Calculated properties

- NaCl-type cesium iodide, (001) face, 11.7 Å film: PET-OMat-S (machine-learned potential) surface energy 0.1 J/m2